Simulation summary

| Crystal | Space group | System | Theory | Remark | Result |
|---|---|---|---|---|---|
| ferroelectric LiTaO3 | R3c | Cd on Li's site | DD-RSH-CAM | a further charge may be stable; this method missed its lab check | highest thermodynamically stable charge state 1 e; minimum stable charge q<sub>min</sub> 0.00 e |
| Al2SbAs | P-4m2 | Ge on As's site, an ordered alloy | r2SCAN+rVV10 with HSE06 band edges | this method missed its lab check | highest thermodynamically stable charge state 0.00 e; minimum stable charge q<sub>min</sub> -1 e |
| InAlP<sub>2</sub> | P-4m2 | Sb at the Al position | DD-RSH-CAM | - | highest thermodynamically stable charge state 2 e; minimum stable charge q<sub>min</sub> -1 e |
| bromellite (BeO) | - | Pt at the Be position | DD-RSH-CAM | a further charge may be stable; the carriers may be the host's own; a charge may not be stable | highest thermodynamically stable charge state 3 e |
| alpha-quartz GeO2 | P3121 | Ag on Ge's site | DD-RSH-CAM | the carriers may be the host's own; a charge may not be stable | highest thermodynamically stable charge state 4 e |
| Al7BN8 | Cm | interstitial Mn, an ordered alloy | HSE06 | a lower state may be missing; a further charge may be stable; this method missed its lab check | highest thermodynamically stable charge state 3 e; minimum stable charge q<sub>min</sub> -1 e |
| trigonal YOF | - | Ba at the Y position | DD-RSH-CAM | this method missed its lab check | highest thermodynamically stable charge state 3 e; minimum stable charge q<sub>min</sub> -1 e |
| GaAl<sub>3</sub>P<sub>4</sub> | P-43m | C at the Al position, chemically ordered alloy | DD-RSH-CAM | this method missed its lab check | highest thermodynamically stable charge state 1 e; minimum stable charge q<sub>min</sub> -1 e |
| Al<sub>8</sub>SbAs<sub>7</sub> | F-43m | Ir at the Al position, ordered alloy, 16e site, 3 As + 1 Sb neighbours at a mean 2.49 Å | HSE06 | a charge may not be stable | highest thermodynamically stable charge state 2 e |
| ferroelectric LiNbO3 | R3c | Ag on Nb's site | r2SCAN with HSE06 band edges | a further charge may be stable; the carriers may be the host's own; a charge may not be stable | highest thermodynamically stable charge state 6 e |
| zincblende GeSi | - | Na at the Ge position | DD-RSH-CAM | - | highest thermodynamically stable charge state 1 e |
| In3AlAs4 | P-43m | interstitial K, an ordered alloy | HSE06 | a lower state may be missing; this method missed its lab check | highest thermodynamically stable charge state 1 e; minimum stable charge q<sub>min</sub> 0.00 e |
| InAl<sub>3</sub>As<sub>4</sub> | P-43m | Ta at the Al position, chemically ordered alloy | HSE06 | - | highest thermodynamically stable charge state 2 e |
| cubic La<sub>2</sub>O<sub>3</sub> | - | P at the La position, site 8a, first coordination shell 6 × O, average site–O distance 2.45 Å | r2SCAN with HSE06 band edges | a further charge may be stable | highest thermodynamically stable charge state 2 e; minimum stable charge q<sub>min</sub> 0.00 e |
| MgZnSe2 | P-4m2 | Si on Zn's site, an ordered alloy | HSE06 | a further charge may be stable | highest thermodynamically stable charge state 2 e; minimum stable charge q<sub>min</sub> 0.00 e |
| rhombohedral LaAlO<sub>3</sub> | - | Sr at the La position | r2SCAN with HSE06 band edges | a further charge may be stable; this method missed its lab check | highest thermodynamically stable charge state 0.00 e; minimum stable charge q<sub>min</sub> -1 e |